{"formula": "methylated a-SiO2 representing SiOCH, with surface densities of 2.8 nm⁻² for Si-CH3 and 1.4 nm⁻² for OH", "case": "reaction O-H* + Ru(EtCp)2 → O-Ru(EtCp)* + EtCpH (Ru(EtCp)2 = bis(ethylcyclopentadienyl)ruthenium) at a full inhibitor layer of bis(dimethylamino)dimethylsilane (bound by SiMe2(NMe2)2 + H* → SiC4H12N* + C2H7N; 0.7 per nm²), lateral cell area 1.45 nm², under 10 Pa of gas", "xc": "transition-state theory on optB88-vdW//r²SCAN+rVV10", "remark": "not checked against measurements; an unconfirmed saddle; one patch of a glass that a learned potential made; the slab may have a lower form; with estimated vibrations", "activation energy of the reaction from the adsorbed state, from the local Arrhenius slope at 250 °C [eV]": 2.14, "log10 of the rate constant from the adsorbed state in s⁻¹ at 250 °C": -7.5, "base-10 logarithm of the reverse rate coefficient in s⁻¹ at 250 °C": 7.5, "log10 of the reaction probability at 250 °C": -18.9}
{"formula": "amorphous HfO2 with 6.7 OH per nm²", "case": "reaction O-H* + HfCl4 → O-HfCl3* + HCl at a full inhibitor layer of (dimethylamino)trimethylsilane (bound by SiMe3(NMe2) + H* → SiC3H9* + C2H7N; 2.5 per nm²), 1.19 nm² cell, gas at 10 Pa", "xc": "transition-state theory on rev-vdW-DF2//r²SCAN+rVV10", "remark": "not checked against measurements; one patch of a glass that a learned potential made; with estimated vibrations", "activation energy of the reaction from the adsorbed state, from the local Arrhenius slope at 250 °C [eV]": 0.86, "log10 of the rate constant from the adsorbed state in s⁻¹ at 250 °C": 4.8, "base-10 logarithm of the reverse rate coefficient in s⁻¹ at 250 °C": 8.6, "log10 of the reaction probability at 250 °C": -6.5}
{"formula": "W (110), bare", "case": "reaction CoCp2 → C10H9Co* + H* (by C-H scission; CoCp2 = bis(cyclopentadienyl)cobalt), lateral cell area 1.13 nm², under 10 Pa of gas", "xc": "transition-state theory on optB88-vdW//r²SCAN+rVV10", "remark": "r2SCAN+rVV10 missed its lab check on sticking probabilities; the adsorbed molecule has a nearly broken bond", "activation energy of the reaction from the adsorbed state, from the local Arrhenius slope at 250 °C [eV]": 0.48, "log10 of the rate constant from the adsorbed state in s⁻¹ at 250 °C": 8.8}
{"formula": "amorphous TiO2 surface with an OH density of 4.1 nm⁻²", "case": "reaction O-H* + HfCl4 → O-HfCl3* + HCl at a full inhibitor layer of pyridine (bound by pyridine + H* → C5H6N*; 1.4 per nm²), lateral cell area 1.46 nm², under 10 Pa of gas", "xc": "transition-state theory on HSE06-D3(BJ)//r²SCAN+rVV10", "remark": "not checked against measurements; from a constrained structure, not a true saddle; includes a rearrangement of the surface; one patch of a glass that a learned potential made; the reference layer relaxed to a lower form; with estimated vibrations", "activation energy of the reaction from the adsorbed state, from the local Arrhenius slope at 250 °C [eV]": 0.36, "log10 of the rate constant from the adsorbed state in s⁻¹ at 250 °C": 9.7, "log10 of the reaction probability at 250 °C": 0.0}
{"formula": "bare Mo(110)", "case": "reaction MoO2Cl2 → MoO2Cl2* (between the inhibitors) at a full inhibitor layer of hexafluoroacetylacetone (enol) (bound by Hhfac → C5HO2F6* + ½ H2; 2.6 per nm²), 1.54 nm² cell, gas at 10 Pa", "xc": "transition-state theory on rev-vdW-DF2//r²SCAN+rVV10", "remark": "not checked against measurements; from a constrained structure, not a true saddle; the inhibitors move aside, over an unknown barrier; the top may be a constrained point on the way into the layer; with estimated vibrations", "activation energy of the reaction from the adsorbed state, from the local Arrhenius slope at 400 °C [eV]": 1.27, "log10 of the rate constant from the adsorbed state in s⁻¹ at 400 °C": 2.6, "base-10 logarithm of the reverse rate coefficient in s⁻¹ at 400 °C": -7.2, "log10 of the reaction probability at 400 °C": -12.7}
{"formula": "bare Ru(0001)", "case": "reaction CoCp(CO)2 → Co(C5H5)(CO)* + CO* (CoCp(CO)2 = dicarbonyl(cyclopentadienyl)cobalt) at a full inhibitor layer of bis(dimethylamino)dimethylsilane (bound by SiMe2(NMe2)2 → SiC6H17N2* + ½ H2; 1.9 per nm²), 1.57 nm² cell, gas at 10 Pa", "xc": "transition-state theory on optB88-vdW//r²SCAN+rVV10", "remark": "not checked against measurements; from a constrained structure, not a true saddle; the inhibitors move aside, over an unknown barrier; the rate leaves out the wait in a deeper state, so may be far too fast; the top may be a constrained point on the way into the layer; with estimated vibrations", "activation energy of the reaction from the adsorbed state, from the local Arrhenius slope at 250 °C [eV]": 0.36, "log10 of the rate constant from the adsorbed state in s⁻¹ at 250 °C": 8.6, "base-10 logarithm of the reverse rate coefficient in s⁻¹ at 250 °C": -6.4, "log10 of the reaction probability at 250 °C": -3.4}
{"formula": "a-Si3N4 with 4.3 NH2/nm² and 4.3 NH/nm²", "case": "reaction N-H* + HfCp(NMe2)3 → N-Hf(C5H5)(NMe2)2* + HNMe2 (HfCp(NMe2)3 = (cyclopentadienyl)tris(dimethylamido)hafnium) at a full inhibitor layer of butanal (bound by butanal → C4H8O*; 0.9 per nm²), lateral cell area 1.16 nm², under 10 Pa of gas", "xc": "transition-state theory on ωB97M-V//r²SCAN+rVV10", "remark": "not checked against measurements; its edge-sharing tetrahedra may be unusually reactive; one patch of a glass that a learned potential made; the slab has a lower form; with estimated vibrations", "activation energy of the reaction from the adsorbed state, from the local Arrhenius slope at 250 °C [eV]": 0.81, "log10 of the rate constant from the adsorbed state in s⁻¹ at 250 °C": 3.3, "base-10 logarithm of the reverse rate coefficient in s⁻¹ at 250 °C": 7.3, "log10 of the reaction probability at 250 °C": -3.7}
{"formula": "amorphous Al2O3 surface with an OH density of 7.2 nm⁻²", "case": "reaction [C6H6N]* + Mo(MeCp)(CO)2(NO) → [C6H6N]Mo(MeCp)(CO)(NO)* + CO (Mo(MeCp)(CO)2(NO) = dicarbonyl(methylcyclopentadienyl)(nitrosyl)molybdenum) at a full inhibitor layer of aniline (bound by aniline + OH* → C6H6N* + H2O; 4.5 per nm²), less one molecule per cell,, lateral cell area 1.11 nm², under 10 Pa of gas", "xc": "transition-state theory on r²SCAN+rVV10", "remark": "not checked against measurements; an unconfirmed saddle; one patch of a glass that a learned potential made; the slab has a lower form; with estimated vibrations", "activation energy of the reaction from the adsorbed state, from the local Arrhenius slope at 250 °C [eV]": 2.12, "log10 of the prefactor of the reaction from the adsorbed state in s⁻¹ at 250 °C": 11.3, "log10 of the rate constant from the adsorbed state in s⁻¹ at 250 °C": -9.1, "base-10 logarithm of the reverse rate coefficient in s⁻¹ at 250 °C": 2.0, "log10 of the reaction probability at 250 °C": -21.9}
{"formula": "Cu (111), bare", "case": "reaction [C2H5O]* + Hf(OtBu)4 → OtBu* + [C2H5O]Hf(OtBu)3 (Hf(OtBu)4 = tetrakis(tert-butoxo)hafnium) at a full inhibitor layer of ethanol (bound by EtOH → C2H5O* + ½ H2; 4.7 per nm²), less one molecule per cell,, lateral cell area 1.48 nm², under 10 Pa of gas", "xc": "transition-state theory on rev-vdW-DF2//r²SCAN+rVV10", "remark": "not checked against measurements; from a constrained structure, not a true saddle; with estimated vibrations", "activation energy of the reaction from the adsorbed state, from the local Arrhenius slope at 250 °C [eV]": 1.22, "log10 of the rate constant from the adsorbed state in s⁻¹ at 250 °C": 0.9, "base-10 logarithm of the reverse rate coefficient in s⁻¹ at 250 °C": 0.2, "log10 of the reaction probability at 250 °C": -13.5}
{"formula": "silicon (100) surface, 2×1 dimer reconstruction, with one hydrogen atom on each dimer atom", "case": "reaction Si-H* + SiMe3(NMe2) → Si-SiMe3* + HNMe2 (SiMe3(NMe2) = (dimethylamino)trimethylsilane), lateral cell area 1.18 nm², under 10 Pa of gas", "xc": "transition-state theory on rev-vdW-DF2//r²SCAN+rVV10", "remark": "this method missed its lab check on sticking probabilities", "activation energy of the reaction from the adsorbed state, from the local Arrhenius slope at 250 °C [eV]": 1.29, "log10 of the rate constant from the adsorbed state in s⁻¹ at 250 °C": -1.4, "base-10 logarithm of the reverse rate coefficient in s⁻¹ at 250 °C": 0.7, "log10 of the reaction probability at 250 °C": -15.0}
{"formula": "amorphous Ta2O5 surface with an OH density of 4.7 nm⁻²", "case": "reaction Ru(tmm)(CO)3 → Ru(tmm)(CO)2* + CO (Ru(tmm)(CO)3 = tricarbonyl(trimethylenemethane)ruthenium) at a full inhibitor layer of acetylacetone (enol) (bound by Hacac + OH* → C5H7O2* + H2O; 3.1 per nm²), less one molecule per cell,, lateral cell area 1.27 nm², under 10 Pa of gas", "xc": "transition-state theory on rev-vdW-DF2//r²SCAN+rVV10", "remark": "not checked against measurements; an unconfirmed saddle; one patch of a glass that a learned potential made; the slab has a lower form; with estimated vibrations", "activation energy of the reaction from the adsorbed state, from the local Arrhenius slope at 250 °C [eV]": 1.66, "log10 of the rate constant from the adsorbed state in s⁻¹ at 250 °C": -1.8, "base-10 logarithm of the reverse rate coefficient in s⁻¹ at 250 °C": 11.0, "log10 of the reaction probability at 250 °C": -13.0}
{"formula": "bare TiN(100)", "case": "reaction Ru(tmm)(CO)3 → Ru(tmm)(CO)2* + CO* (Ru(tmm)(CO)3 = tricarbonyl(trimethylenemethane)ruthenium) at a full inhibitor layer of N,N-dimethylaniline (bound by PhNMe2 → C8H10N* + ½ H2; 2.2 per nm²), less one molecule per cell,, 1.78 nm² cell, gas at 10 Pa", "xc": "transition-state theory on optB88-vdW//r²SCAN+rVV10", "remark": "not checked against measurements; its electronic state is in doubt; with estimated vibrations", "activation energy of the reaction from the adsorbed state, from the local Arrhenius slope at 250 °C [eV]": 0.43, "log10 of the rate constant from the adsorbed state in s⁻¹ at 250 °C": 9.0, "base-10 logarithm of the reverse rate coefficient in s⁻¹ at 250 °C": 9.6, "base-10 logarithm of the per-site forward rate in s⁻¹ at 250 °C, assuming no reverse reaction": 4.1}
{"formula": "hydroxylated m-ZrO2(-111) with 4.5 bridging OH/nm²", "case": "reaction [C4H11O3P]* + Ru(tmm)(CO)3 → [C4H11O3P]Ru(tmm)(CO)2* + CO (Ru(tmm)(CO)3 = tricarbonyl(trimethylenemethane)ruthenium) at a full inhibitor layer of butylphosphonic acid (bound by BuPO3H2 + OH* → PC4H10O3* + H2O; 4.5 per nm²), lateral cell area 1.33 nm², under 10 Pa of gas", "xc": "transition-state theory on optB88-vdW//r²SCAN+rVV10", "remark": "not checked against measurements; an unconfirmed saddle; the reference layer relaxed to a lower form; with estimated vibrations", "activation energy of the reaction from the adsorbed state, from the local Arrhenius slope at 250 °C [eV]": 2.04, "log10 of the rate constant from the adsorbed state in s⁻¹ at 250 °C": -6.4, "base-10 logarithm of the reverse rate coefficient in s⁻¹ at 250 °C": 10.2, "log10 of the reaction probability at 250 °C": -20.7}
{"formula": "clean C54-TiSi2(001) surface", "case": "reaction [C4H9S]* + HfCl4 → Cl* + [C4H9S]HfCl3 at a full inhibitor layer of butanethiol (bound by BuSH → C4H9S* + H*; 5.1 per nm²), less one molecule per cell,, lateral cell area 1.57 nm², under 10 Pa of gas", "xc": "transition-state theory on optB88-vdW//r²SCAN+rVV10", "remark": "not checked against measurements; from a constrained structure, not a true saddle; the products lie above the transition state; the slab has a lower form; the top may be a constrained point on the way into the layer; with estimated vibrations", "activation energy of the reaction from the adsorbed state, from the local Arrhenius slope at 250 °C [eV]": 0.59, "log10 of the rate constant from the adsorbed state in s⁻¹ at 250 °C": 6.4, "log10 of the reaction probability at 250 °C": -13.0}
{"formula": "amorphous MoO3 with 4.1 OH per nm² (a model of molybdenum's native oxide)", "case": "reaction [C4H9O3P]H* + MoO2Cl2 → [C4H9O3P]MoO2Cl* + HCl at a full inhibitor layer of butylphosphonic acid (bound by BuPO3H2 + OH* → PC4H10O3* + H2O; 3.4 per nm²), 1.46 nm² cell, gas at 10 Pa", "xc": "transition-state theory on rev-vdW-DF2//r²SCAN+rVV10", "remark": "not checked against measurements; from a constrained structure, not a true saddle; one patch of a glass that a learned potential made; with estimated vibrations", "activation energy of the reaction from the adsorbed state, from the local Arrhenius slope at 400 °C [eV]": 0.56, "log10 of the rate constant from the adsorbed state in s⁻¹ at 400 °C": 9.1, "log10 of the reaction probability at 400 °C": -5.3}
{"formula": "OH-terminated a-WO3 (4.1 OH/nm²) as a model for tungsten native oxide", "case": "reaction O-H* + HfCl4 → O-HfCl3* + HCl at a full inhibitor layer of (dimethylamino)trimethylsilane (bound by SiMe3(NMe2) + H* → SiC3H9* + C2H7N; 2.7 per nm²), less one molecule per cell,, lateral cell area 1.46 nm², under 10 Pa of gas", "xc": "transition-state theory on rev-vdW-DF2//r²SCAN+rVV10", "remark": "not checked against measurements; from a constrained structure, not a true saddle; one patch of a glass that a learned potential made; with estimated vibrations", "activation energy of the reaction from the adsorbed state, from the local Arrhenius slope at 250 °C [eV]": 1.63, "log10 of the rate constant from the adsorbed state in s⁻¹ at 250 °C": -2.7, "log10 of the reaction probability at 250 °C": -11.9}